Simulation summary

Compound & Space group & Case & Method & Largest moment of an atom by PBEsol+U+V [μB] \\
\hline
Fe9(OH)27·5H2O & P1 & element: Fe & PBEsol+U+V (U and V by linear response) & 3.98 \\
Co2CuHK2S4 & Aem2 & element: Co & PBEsol+U+V (U and V by linear response) & 2.43 \\
molybdenum sesquioxide & Pbcn & element: Mo & PBEsol+U+V (U and V by linear response) & 1.68 \\
CuFeLa2O6 & R-3 & element: Cu & PBEsol+U+V (U and V by linear response) & 3.76 \\
Fe2GaO4 & P4122 & element: Fe & PBEsol+U+V (U and V by linear response) & 3.70 \\
O4TaTi & I41/a & element: Ti & PBEsol+U+V (U and V by linear response) & 0.71 \\
AlCu3LaO12Tc3 & R-3 & element: Tc & PBEsol+U+V (U and V by linear response) & 1.68 \\
tungsten(IV) oxide & Pbcn & element: W & PBEsol+U+V (U and V by linear response) & 0.86 \\